{"compound": "monoclinic Tl₃Ca₂USe₆", "space_group": "#12", "method": "r2SCAN+rVV10", "m_e* (15° from [001]) [m₀]": 4.7, "effective mass of electrons along the crystallographic b axis [m₀]": 5.3, "effective electron mass at 15° to the a* axis [m₀]": 7.5}
{"compound": "tetragonal Zr₂WRu₅B₂", "space_group": "#127", "method": "r2SCAN", "absorption cross section per particle volume (C_abs/V) for a small sphere immersed in water, 400 to 700 nm [μm²/μm³]": 6.9, "absorption cross section per particle volume (C_abs/V) for a small sphere immersed in water, 700 to 1350 nm [μm²/μm³]": 1.6}
{"compound": "tetragonal Ca(AsF₆)₂", "space_group": "#122", "method": "r2SCAN", "size of the As NMR quadrupolar coupling C_Q [MHz]": 53.2, "highest nuclear quadrupole resonance frequency of arsenic [MHz]": 26.6}
{"compound": "tetragonal MgRh₄Ge₆", "space_group": "#121", "method": "r2SCAN", "N(E_F) [per eV per atom]": 0.14}
{"compound": "CoSO4", "space_group": "Pnma", "method": "r2SCAN+U", "electric field gradient V_zz at Co [×10²¹ V/m²]": 7.85, "EFG asymmetry parameter η at the Co site": 0.84, "size of the Co NMR quadrupolar coupling C_Q [MHz]": 79.7, "highest nuclear quadrupole resonance frequency of cobalt [MHz]": 15.8, "electric field gradient V_zz at S [×10²¹ V/m²]": 0.99, "EFG asymmetry parameter η at the S site": 0.80}
{"compound": "cubic NaAc₄Co₃O₁₂", "space_group": "#204", "method": "r2SCAN+U", "ε_2^inter(0.5 eV)": 7.3, "ε_2^inter(0.75 eV)": 7.4, "ε_2^inter(1 eV)": 7.9, "ε_2^inter(1.25 eV)": 5.2, "ε_2^inter(1.5 eV)": 2.8, "ε_2^inter(2 eV)": 2.0}
{"compound": "cubic ScPd₂Cu", "space_group": "#225", "method": "r2SCAN", "average Sc Bader charge [e]": 1.65, "average Pd Bader charge [e]": -0.81, "average Cu Bader charge [e]": -0.03}
{"compound": "monoclinic EuGe₂VO₇", "space_group": "#5", "method": "r2SCAN+U", "net spin moment [μB/atom]": 0.73}